Simulation summary

* Cs2LuAgF6 (space group Fm-3m), (110)-oriented surface, 9.7 Å slab: SevenNet-0 (machine-learned potential) surface energy 0.27 J/m2
* Sr2SnS3 (space group C2/c), (001) surface, 15.9 Å film: r2SCAN+rVV10 surface energy 0.57 J/m2
* RuIrCuAl (space group P4mm), (110) surface, 10.1 Å film: HISS+SOC (remark: doubtful: it includes the strain energy of another functional's geometry) surface energy 2.34 J/m2
* potassium hexafluoroiridate(V) (space group R-3m), (11-20)-oriented surface, 3.8 Å slab: DFT-PBEsol surface energy 0.07 J/m2
* Co3PdNi (space group Cmcm), (001) surface, 6.0 Å film: EAM (force field) surface energy 1.71 J/m2
* MgHgZn2Te4 (space group P3m1), (11-20)-oriented surface, 6.6 Å slab: PET-OMat-S+D3(BJ) (machine-learned potential) surface energy 0.36 J/m2
* CaHgSn (space group P6_3mc), (10-10)-oriented surface, 16.6 Å slab: DFT-PBEsol surface energy 1.01 J/m2
* SrRhCoSi2 (space group I-4m2), (100) surface, 6.0 Å film: DFT (r2SCAN) surface energy 1.57 J/m2
* Pb5STe4 (space group R-3m), (11-20) surface, 9.0 Å film: DFT (LDA) (remark: doubtful: it includes the strain energy of another functional's geometry) surface energy 0.38 J/m2
* Pd3In2Sb (space group Cmcm), (100)-oriented surface, 12.2 Å slab: DFT (LDA) (remark: doubtful: it includes the strain energy of another functional's geometry) surface energy 1.21 J/m2
* Y2Rh3Si (space group P6_3/mmc), (10-10)-oriented surface, 4.7 Å slab: hybrid DFT (HSE06) (remark: doubtful: it includes the strain energy of another functional's geometry) surface energy 1.69 J/m2
* MgIrGe (space group P-62m), (10-10)-oriented surface, 17.1 Å slab: DFT-PBEsol surface energy 1.73 J/m2
* Fe5Co3PtNi (space group P4mm), (110)-oriented surface, 3.8 Å slab: HSEsol (remark: doubtful: it includes the strain energy of another functional's geometry) surface energy 2.54 J/m2
* bismuth cobaltate (space group Pnma), (001)-oriented surface, 10.6 Å slab: DFT-PBEsol (remark: doubtful: this method may have relaxed the cell to another structure than the given one) surface energy 1.00 J/m2
* Co4InS8 (space group F-43m), (001)-oriented surface, 14.4 Å slab: PET-OMat-S (machine-learned potential) surface energy 0.36 J/m2
* Mg8Ag2In (space group Imm2), (010)-oriented surface, 21.3 Å slab: r2SCAN+D3(BJ) surface energy 0.96 J/m2